Computed values

The initial uptake of dicarbonyl(cyclopentadienyl)(ethyl)ruthenium after the inhibitor acetic acid (100 Pa; a full layer wherever it stays) on bare Ru(0001) versus methylated amorphous SiO2 (a model of SiOCH), with 2.8 Si-CH3 and 1.4 OH per nm² (precursor at 10 Pa) was studied in transition-state theory on rev-vdW-DF2//r2SCAN+rVV10 (no better than guessing on published processes) (remark: this method missed its lab check on sticking probabilities; first steps on ideal surfaces, not a film's selectivity; one patch of a glass that a learned potential made; the slab may have a lower form; this approach missed its lab check on selectivity; uptake on Ru(0001) is rough), where its log10 of the ratio of the uptake rate on Ru(0001) to that on SiOCH at 150 °C equals -15.7, its log10 of the ratio of the uptake rate on Ru(0001) to that on SiOCH at 250 °C equals -14.0 and its log10 of the ratio of the uptake rate on Ru(0001) to that on SiOCH at 350 °C equals -12.6.